Hf3NiIr2ZnAl2 in Amm2 by r²SCAN → ε″ (interband, 3 eV) 16, ε″ (interband, 5 eV) 11
PtRh3Ge2 in Pmc21, No. 26 by r²SCAN → ε″ (interband, 3 eV) 13, ε″ (interband, 5 eV) 8.7
AgTiZr2 in P4/mmm, No. 123 by r²SCAN → ε″ (interband, 0.5 eV) 58, ε″ (interband, 0.75 eV) 40, ε″ (interband, 1 eV) 37, ε″ (interband, 1.25 eV) 53, ε″ (interband, 1.5 eV) 50, ε″ (interband, 2 eV) 25
Zr3Ir2PdIn2Al in Amm2 by r²SCAN → ε″ (interband, 3 eV) 15, ε″ (interband, 5 eV) 11
Ni2Ta in I4/mmm, No. 139 by r²SCAN → ε″ (interband, 0.5 eV) 4.7, ε″ (interband, 0.75 eV) 17, ε″ (interband, 1 eV) 11, ε″ (interband, 1.25 eV) 11, ε″ (interband, 1.5 eV) 14, ε″ (interband, 2 eV) 21
In6Ni in P4/mmm, No. 123 by r²SCAN → ε″ (interband, 3 eV) 9.2, ε″ (interband, 5 eV) 2.3
SnGa2Au8 in C2/m, No. 12 by r²SCAN → ε″ (interband, 3 eV) 8.3, ε″ (interband, 5 eV) 5.1
Zn2AuLa in Amm2, No. 38 by r²SCAN → ε″ (interband, 3 eV) 10, ε″ (interband, 5 eV) 6.2
Ir3Mg in Cmmm, No. 65 by r²SCAN → ε″ (interband, 3 eV) 11, ε″ (interband, 5 eV) 6.9
Al5Y3 in Cmcm, No. 63 by r²SCAN → ε″ (interband, 0.5 eV) 73, ε″ (interband, 0.75 eV) 47, ε″ (interband, 1 eV) 38, ε″ (interband, 1.25 eV) 25, ε″ (interband, 1.5 eV) 18, ε″ (interband, 2 eV) 15
AlIr5Sc2Si2 in P4/mbm, No. 127 by r²SCAN → ε″ (interband, 0.5 eV) 63, ε″ (interband, 0.75 eV) 26, ε″ (interband, 1 eV) 16, ε″ (interband, 1.25 eV) 14, ε″ (interband, 1.5 eV) 12, ε″ (interband, 2 eV) 12
Pd3SnSb2 in P21/m by r²SCAN → ε″ (interband, 3 eV) 11, ε″ (interband, 5 eV) 7.1
HgKAs in P63/mmc, No. 194 by r2SCAN+rVV10 → ε″ (interband, 3 eV) 14, ε″ (interband, 5 eV) 4.2
Au4Cu5Pd in P4/mmm, No. 123 by r²SCAN → ε″ (interband, 3 eV) 7.4, ε″ (interband, 5 eV) 4.8
AgSrTe2Se4 in I-42m, No. 121 by r2SCAN+rVV10 → ε″ (interband, 3 eV) 3.0, ε″ (interband, 5 eV) 7.8
Ti2Pu2O5S2 in I4/mmm, No. 139 by r²SCAN → ε″ (interband, 0.5 eV) 14, ε″ (interband, 0.75 eV) 8.6, ε″ (interband, 1 eV) 7.5, ε″ (interband, 1.25 eV) 5.2, ε″ (interband, 1.5 eV) 2.1, ε″ (interband, 2 eV) 1.7